| Formula | Symmetry | System | Theory | Remark | Result |
|---|---|---|---|---|---|
| GaAgSTe | I212121 | - | DFT-PBEsol | doubtful | directionally averaged hole effective mass (harmonic mean) 0.169 m₀ |
| KHI2 | I4/mcm | - | DFT-PBEsol | - | directionally averaged hole effective mass (harmonic mean) 0.694 m₀; G_H 5.81 GPa; VRH-averaged elastic modulus E 14.85 GPa; C11 22.93 GPa; C12 11.94 GPa; C13 5.90 GPa |
| TlBeSbCl6 | P3 | 2D sheet, 2-layer slab | r2SCAN+rVV10 | - | directionally averaged hole effective mass (harmonic mean) 4.405 m₀ |
| ordered AtBr2.5Cl0.5 | Cm | - | rVV10 | - | directionally averaged hole effective mass (harmonic mean) 1.339 m₀; G_H 7.28 GPa; VRH-averaged elastic modulus E 19.24 GPa; highest Gamma-point phonon wavenumber of the calculated cell 235.4 cm⁻¹; mixing enthalpy with respect to Cmc21 AtCl3 and Cmc21 AtBr3 -0.428 meV per atom; ν_VRH 0.322 |
| SiCO4 | P1 | - | DFT-r2SCAN | doubtful | directionally averaged hole effective mass (harmonic mean) 4.075 m₀ |
| Pb3CdSSe3 | Imm2 | sheet, 2 layers | r2SCAN+rVV10 | - | directionally averaged hole effective mass (harmonic mean) 0.218 m₀ |
| NaAgF2 | R-3m | - | DFT-PBEsol | doubtful | directionally averaged hole effective mass (harmonic mean) 1.360 m₀ |
| ordered Ga0.5Al0.5As0.25Sb0.75 | Cm | - | DFT-PBEsol | - | directionally averaged hole effective mass (harmonic mean) 0.104 m₀; G_H 32.22 GPa; VRH-averaged elastic modulus E 81.27 GPa; ν_VRH 0.261; hardness (Vickers, empirical estimate) 4.865 GPa |
| GaAgNaBO4 | I-4 | - | HSE03 | doubtful | directionally averaged hole effective mass (harmonic mean) 1.643 m₀ |
| Cs2Cd2SPo2 | C2/m | - | r2SCAN+rVV10 | - | directionally averaged hole effective mass (harmonic mean) 0.425 m₀ |
| Nb2TaSr4LiO12 | I4/mmm | - | DFT-PBEsol | doubtful | directionally averaged hole effective mass (harmonic mean) 1.257 m₀ |
| Ca2MgTeS2 | Immm | - | DFT-r2SCAN | - | directionally averaged hole effective mass (harmonic mean) 0.440 m₀; median optical transition energy 6.158 eV |
| HfAgCuRb2Te4 | C222 | - | TASK | - | directionally averaged hole effective mass (harmonic mean) 0.951 m₀ |
| ordered CaSi0.5Ge0.5O3 | Fm-3m | - | EV93 | doubtful | directionally averaged hole effective mass (harmonic mean) 0.935 m₀ |
| ordered K0.25Rb0.75Cl2F | I4/mmm | - | DFT (LDA) | doubtful | directionally averaged hole effective mass (harmonic mean) 2.516 m₀ |
| OsBeSi | I4mm | - | PBEsol+SOC | - | directionally averaged hole effective mass (harmonic mean) 0.306 m₀ |
| Bi2Ca2Sr2S | I4/mmm | - | WC | - | directionally averaged hole effective mass (harmonic mean) 0.169 m₀ |
| Cd2HgZn3Te6 | P31m | - | DFT-HSE06 | - | directionally averaged hole effective mass (harmonic mean) 0.246 m₀; mixing enthalpy with respect to P3m1 CdZnTe2 and P3m1 HgZnTe2 0.011 meV per atom |
| SnMg4Se5 | Imm2 | - | DFT-r2SCAN | doubtful | directionally averaged hole effective mass (harmonic mean) 2.475 m₀ |
| K2RbFrBr4 | P2/m | - | DFT-r2SCAN | doubtful | directionally averaged hole effective mass (harmonic mean) 1.516 m₀ |
| AgHS | Aem2 | 2D sheet, 1 ML | rev-vdW-DF2 | - | directionally averaged hole effective mass (harmonic mean) 0.441 m₀ |
| ordered CdS0.2Se0.2Te0.6 | R3m | - | DFT-r2SCAN | - | directionally averaged hole effective mass (harmonic mean) 0.231 m₀ |
| ordered Sr0.8Ca0.2Te | I4/mmm | - | DFT-r2SCAN | - | directionally averaged hole effective mass (harmonic mean) 0.383 m₀ |
| Hg3In2GaTe3I3 | P31m | - | rVV10 | - | directionally averaged hole effective mass (harmonic mean) 0.274 m₀; G_H 10.65 GPa; VRH-averaged elastic modulus E 27.68 GPa; highest Gamma-point phonon wavenumber of the calculated cell 212.4 cm⁻¹; mixing enthalpy with respect to P3m1 HgGaTeI and P3m1 HgInTeI 0.605 meV per atom; ν_VRH 0.300 |
| ZnCaO2 | Pmmn | - | r2SCAN+rVV10 | doubtful | directionally averaged hole effective mass (harmonic mean) 0.877 m₀ |
| ordered Sn2.5Si0.5N4 | Pm | - | DFT-HSE06 | doubtful | directionally averaged hole effective mass (harmonic mean) 1.681 m₀ |
| MgSrP2O7 | C2 | - | AM05 | doubtful | directionally averaged hole effective mass (harmonic mean) 3.024 m₀ |
| BaInGaO4 | Imma | - | MS-B86bl | doubtful | directionally averaged hole effective mass (harmonic mean) 2.439 m₀ |
| CrLaCl3F3 | Fmm2 | - | DFT-HSE06 | doubtful | directionally averaged hole effective mass (harmonic mean) 1.442 m₀ |
| K3F2Br | Immm | - | DFT-r2SCAN | doubtful | directionally averaged hole effective mass (harmonic mean) 1.576 m₀ |
| Sc3LuH4O4Se4 | Cm | - | DFT-r2SCAN | doubtful | directionally averaged hole effective mass (harmonic mean) 0.690 m₀ |
| ordered Mg0.5Zn0.5Ag2SiS4 | Amm2 | - | DFT-PBEsol | doubtful | directionally averaged hole effective mass (harmonic mean) 1.045 m₀ |